Calculated properties

[HSE06] Si_Hf near the o-Hf0.5Zr0.5O2(100)/a-SiO2 interface, 6.3 Å into orthorhombic Hf0.5Zr0.5O2 from interface 1, site bonded to 7 O (remark: one site in one model; this method missed its lab check): ε(0/-2) above the valence band of orthorhombic-phase Hf0.5Zr0.5O2 = 5.01 eV, (0/-2) charge transition level relative to the o-Hf0.5Zr0.5O2 CBM, measured downward = 0.55 eV, 0/-2 CTL referenced to the VBM of amorphous SiO2 = 5.67 eV, E_CBM(a-SiO2) − ε(0/-2) = 1.80 eV